DFT results

With PBEsol, we obtain for Mo1 Ni2 Ru1 (I4/mmm, #139) a formation energy of -0.01 eV/atom.
With optPBE-vdW, we obtain for WZnAl2 (I-4m2) a formation energy of -0.08 eV/atom.
Calculations on Ba2SrLu4O9 (R3) with r²SCAN+D3(BJ) yield a formation energy of -3.56 eV/atom.
Calculations on Au2 La1 Rh1 (I4/mmm, #139) with LDA yield a formation energy of -0.58 eV/atom.
Calculations on Ga4 Sc1 Ti2 (I4/mmm, #139) with PET-OMAD-S (machine-learned potential) yield a formation energy of -0.57 eV/atom.
Calculations on RbNaCdS2 (I-4m2) with PBEsol yield a formation energy of -0.92 eV/atom.
With r2SCAN, we obtain for Li1 O3 V1 (Cm, #8) a formation energy of -2.48 eV/atom.
With LDA, we obtain for Nb2 Sc1 Zn6 (P6/mmm, #191) (remark: doubtful: it includes the strain energy of another functional's geometry) a formation energy of -0.14 eV/atom.
With vdW-DF2, we obtain for SrHfV2O8 (C2/m) a formation energy of -3.25 eV/atom.
Calculations on ScHf3Zr2 (P-62m) with MACE-MPA-0 (machine-learned potential) yield a formation energy of -0.01 eV/atom.
Calculations on Al2 Cu1 Rh1 Ti2 (P6̄m2, #187) with MACE-MPA-0 (machine-learned potential) yield a formation energy of -0.55 eV/atom.
Calculations on Ir2 Se4 Zn1 (Fd3̄m, #227) with PET-OMAD-S (machine-learned potential) yield a formation energy of -0.38 eV/atom.
With r2SCAN, we obtain for Li3 Sb1 Te4 (I4̄2m, #121) a formation energy of -0.63 eV/atom.
Calculations on ordered Ba₁.₅Sr₀.₅MgP₂ (Cm, #8) with LDA (remark: doubtful: it includes the strain energy of another functional's geometry) yield a formation energy of -1.06 eV/atom.
Calculations on Mg2 Pb1 Se1 Te3 Zn1 (Amm2, #38) with PBEsol yield a formation energy of -0.59 eV/atom.
With SG4, we obtain for Al1 F6 K1 Sn1 (P1, #1) (remark: doubtful: it includes the strain energy of another functional's geometry) a formation energy of -2.90 eV/atom.